Calculated properties

Formula, Symmetry, Functional, Result
Be2Cd3Se5, R3m, GGA-PBEsol, elastic constant C13 41.62 GPa; elastic constant C33 126.2 GPa; elastic constant C44 16.42 GPa; Poisson's ratio (Hill average) 0.344; longitudinal speed of sound in a polycrystal 3.970 km/s; transverse speed of sound in a polycrystal 1.934 km/s
B2 Ga3 P5, R3m, GGA-PBEsol, elastic constant C13 50.03 GPa; elastic constant C33 255.5 GPa; elastic constant C44 60.85 GPa; Poisson's ratio (Hill average) 0.229; Vickers hardness (empirical estimate) 10.47 GPa; longitudinal speed of sound in a polycrystal 7.139 km/s
BeCd2ZnTe4, R3m, GGA-PBEsol, elastic constant C13 30.60 GPa; elastic constant C33 91.98 GPa; elastic constant C44 16.30 GPa; Poisson's ratio (Hill average) 0.321; longitudinal speed of sound in a polycrystal 3.532 km/s; transverse speed of sound in a polycrystal 1.815 km/s
H1 I1 S1 Ti1, R3m, rVV10, elastic constant C13 11.91 GPa; elastic constant C33 55.91 GPa; elastic constant C44 8.51 GPa; Poisson's ratio (Hill average) 0.285
Cd1 Pb1 S1 Te1, R3m, GGA-PBEsol, elastic constant C13 6.79 GPa; elastic constant C33 25.59 GPa; elastic constant C44 13.74 GPa; Poisson's ratio (Hill average) 0.337; longitudinal speed of sound in a polycrystal 2.442 km/s; transverse speed of sound in a polycrystal 1.211 km/s
Ga2 O6 Sr3, I4/mmm, GGA-PBEsol, elastic constant C13 63.95 GPa; elastic constant C33 214.9 GPa; elastic constant C44 58.78 GPa; Poisson's ratio (Hill average) 0.297
Ni1 Ru1 Zn2, P4/mmm, GGA-PBEsol, elastic constant C13 173.2 GPa; elastic constant C33 229.8 GPa; elastic constant C44 130.0 GPa; Poisson's ratio (Hill average) 0.384
Fr2SbIBr4, I4mm, HSE, elastic constant C13 5.44 GPa; elastic constant C33 11.87 GPa; elastic constant C44 4.88 GPa; Poisson's ratio (Hill average) 0.264; longitudinal speed of sound in a polycrystal 1.686 km/s; transverse speed of sound in a polycrystal 0.955 km/s
VWS2Te2, P3m1, rVV10, elastic constant C13 13.03 GPa; elastic constant C33 52.58 GPa; elastic constant C44 6.83 GPa; largest spin moment on one atom 0.702 μB; Poisson's ratio (Hill average) 0.285
S1 Se4 Te1 Zn6, P3m1, GGA-PBEsol, elastic constant C13 36.80 GPa; elastic constant C33 122.9 GPa; elastic constant C44 22.94 GPa; Poisson's ratio (Hill average) 0.308; longitudinal speed of sound in a polycrystal 4.353 km/s; transverse speed of sound in a polycrystal 2.293 km/s
As1 Be1 Ca1 H1, P3m1, GGA-PBEsol, elastic constant C13 27.33 GPa; elastic constant C33 99.40 GPa; elastic constant C44 54.73 GPa; Poisson's ratio (Hill average) 0.178; longitudinal speed of sound in a polycrystal 6.221 km/s; transverse speed of sound in a polycrystal 3.895 km/s
F1 Sc1 Se1, P4/nmm, GGA-PBEsol, elastic constant C13 73.97 GPa; elastic constant C33 175.7 GPa; elastic constant C44 52.99 GPa; Poisson's ratio (Hill average) 0.284; longitudinal speed of sound in a polycrystal 5.930 km/s; transverse speed of sound in a polycrystal 3.259 km/s